Calculated properties

Formula	Space group	System	Theory	Remark	Result
Ga1 N1	-	Cd-F pair (Cd_Ga–F_N), lowest-energy configuration for each charge state	hybrid DFT (HSE06)	not checked against measurements	minimum eigenvalue of the elastic dipole tensor P(q = +1), electron chemical potential at the VBM (positive for a defect that expands the host) 13.5 eV; second-largest principal value of the elastic dipole tensor P_ij at q = +1 with the Fermi level at the valence band edge (positive sign for expansion) 15.8 eV; largest elastic dipole eigenvalue at charge +1, Fermi energy at the valence-band maximum (positive if the lattice expands) 17.1 eV
amorphous multicomponent oxide with In, Ga and Zn cations in a mole ratio of 4:1:1	-	O atom (bonded to 2 In and 1 Ga; 2.51 Å from the defect) at an O vacancy (charge +2; the missing O was bonded to 2 In and 1 Zn; nearest metals Zn at 1.9 Å, In at 1.9 Å, In at 2.3 Å, In at 3.1 Å and In at 3.2 Å)	HSE06 on r²SCAN geometries	such values missed their lab check; a learned potential made the glass	¹⁷O C_Q 5.50 MHz
InGaZnO4 quenched into the amorphous state at 270 K ps⁻¹	-	Zn atom (bonded to 4 O; 2.74 Å from the defect) at interstitial H (charge +1; as a hydroxyl; nearest metals Zn at 2.3 Å, Zn at 2.6 Å, In at 2.7 Å, Ga at 2.7 Å and Zn at 2.7 Å)	DFT (r2SCAN)	such values missed their lab check; a learned potential made the glass	C_Q(⁶⁷Zn) 23.5 MHz; quadrupolar asymmetry 0.17
amorphous multicomponent oxide with In, Ga and Zn cations in a mole ratio of 3:1:2	-	O atom (bonded to 1 In, 1 Ga and 2 Zn; 2.99 Å from the defect) at an O vacancy (charge 0; the missing O was bonded to 1 In and 2 Zn; nearest metals Zn at 1.7 Å, Zn at 1.8 Å, In at 1.8 Å, In at 3.2 Å and Ga at 3.5 Å)	DFT (r2SCAN)	such values missed their lab check; a learned potential made the glass; the sign means little, as η is near 1	¹⁷O C_Q -2.27 MHz; quadrupolar asymmetry 0.99
4H-SiC	P63mc	F on C's site next to Ge on Si's site, 4H polytype, charge 0, spin 1/2, on the hexagonal site of Si and the quasi-cubic site of C, about C1 symmetry, nucleus: C with 4 Si at 1.83 to 1.89 Å, 1.83 Å from the atom with the most spin	r²SCAN on HSE06 geometries	in a test radical the isotropic part was over 25% off the all-electron value	isotropic ¹³C hyperfine coupling constant 29.4 MHz; ¹³C anisotropic hyperfine parameter b (A∥ = a + 2b) 2.30 MHz
wurtzite-phase ZnO(0001) ALD starting surface with 5.6 bridging hydroxyls (OH) per nm²	-	reaction O-SnCl3* + H2O → O-SnCl2(OH)* + HCl (co-reactant's ligand exchange; following O-H* + SnCl4 → O-SnCl3* + HCl; the grafted Sn is bonded to one O and one OH of the surface), 1.08 nm² slab cell	r²SCAN+rVV10	the polar slab has an unscreened field	length of the newly formed Sn-O bond in the product 1.95 Å
gas-phase dissociative electron attachment e⁻ + PH2(hmds) → PH(hmds) + H⁻	-	hmds: bis(trimethylsilyl)amido	PBE0-D3(BJ)//ωB97X-D3(BJ)	not checked against measurements	reaction threshold energy from thermochemistry at 0 K 2.45 eV
rutile GeO2	-	Al-vacancy pair (Al_Ge–Vac_O), charge 0, spin 1/2, about C2v symmetry, nucleus: Ge with 5 O at 1.83 to 1.90 Å, with the most spin, mean of 2 alike	hybrid DFT (HSE06)	this charge is never the stable one; the isotropic part lacks core polarization	⁷³Ge principal hyperfine coupling constant of smallest magnitude -206 MHz; ⁷³Ge A-tensor principal component (second largest in magnitude) -206 MHz; germanium-73 hyperfine interaction along the principal axis of strongest coupling -227 MHz
α-cristobalite SiO2(101) surface with 4.9 single silanols/nm²	-	etch step (*O)SiF(CH3)2 + HCl(g) → *OH + SiClF(CH3)2(g) (HCl breaking the last Si-O back bond), periodic slab with a lateral area of 1.63 nm²	HSE06-D3(BJ)//r²SCAN+rVV10	not checked against measurements	adsorption energy E_ads before reaction (negative = exothermic) -0.41 eV; energy of the separated products relative to the separated reactants 0.48 eV; reaction energy before product desorption (relative to isolated reactants) -0.05 eV; energy required to desorb the volatile reaction product 0.53 eV
Al1 Ir1	Pm-3m	vacancy-mediated Ta diffusion, on the Al sublattice, in a pair with one Al vacancy	DFT (r2SCAN)	not checked against measurements; the ideal crystal is unstable in this method; may not be converged with the cell's size	solute–vacancy binding energy (positive = attractive) 0.43 eV
transition state for gas-phase oxidative addition of CH3CH2I to IrCl3 to give Ir(C2H5)Cl3I	-	reaction path with spin multiplicity 1	ωB97X-D3(BJ)	-	C-I distance (breaking bond) 2.73 Å; C-I Mayer bond order (breaking bond) 0.29; r(Ir–C) for the bond being formed 1.98 Å; Mayer bond index for the forming Ir-C bond 0.85; r(Ir–I) for the bond being formed 2.65 Å; Mayer bond index for the forming Ir-I bond 0.73
rutile SnO2	P42/mnm	Zn-for-Sn substitution, defect charge of -2	r²SCAN + T-matrix	not checked against measurements; the defect's scattering is probably a little low; a charged defect's resonance can depend on the cell's size; the change in the bonds probably reaches beyond the atoms calculated	lowest resonant phonon-scattering frequency, sharp or broad, from the scattering phase shifts 4.8 THz
InF3 (01-12)	-	ligand transfer F* + Zn(CH3)2 → CH3* + ZnF(CH3), which hands CH3 to a top In atom (originally bonded to 6 F), lateral cell area of 1.17 nm²	rev-vdW-DF2//r²SCAN+rVV10	r2SCAN+rVV10 missed its lab check on barriers; a barrierless path may exist; a lower path may exist; the product has a lower form; the saddle may be that of another motion	maximum energy climb along the path through desorption, from any state to a later one 1.79 eV
gaseous PbBr2	-	name: lead dibromide	binary-encounter-Bethe (BEB) theory on G0W0 levels//ωB97X-D3(BJ)	not checked against measurements; too low, as an outer core shell is left out	total electron-impact ionization cross section at 70 eV 13.4 Å²; total electron-impact ionization cross section at 100 eV 12.2 Å²; total electron-impact ionization cross section at 200 eV 8.82 Å²; total electron-impact ionization cross section at 500 eV 4.81 Å²; total electron-impact ionization cross section at 1000 eV 2.83 Å²
the reaction H2* → 2 H* on Al-terminated Al3Ti(110) precovered with 3.6 N(CH3)2 per nm²	-	1.4 nm² cell	rev-vdW-DF2	DFT didn't follow the whole path	hydrogen–hydrogen distance in the transition structure (bond being broken) 0.77 Å; magnitude of the TS imaginary frequency with the slab atoms held fixed 322 cm^-1; Bader charge on the adsorbate in the transition state (net) -0.10 e; zero-point energy correction to the forward activation energy 0.03 eV
gaseous Cr(CO)4(NMe3)	-	name: tetracarbonyl(trimethylamine)chromium	binary-encounter-Bethe (BEB) theory on Hartree-Fock orbitals with an ωB97M-V threshold	not checked against measurements; its ionization threshold is unsure	Maxwell-averaged electron ionisation rate coefficient ⟨σv⟩ at T_e = 2 eV 7.6e-16 m³/s; Maxwell-averaged electron ionisation rate coefficient ⟨σv⟩ at T_e = 3 eV 4.4e-15 m³/s; Maxwell-averaged electron ionisation rate coefficient ⟨σv⟩ at T_e = 5 eV 2.5e-14 m³/s; Maxwell-averaged electron ionisation rate coefficient ⟨σv⟩ at T_e = 10 eV 1.4e-13 m³/s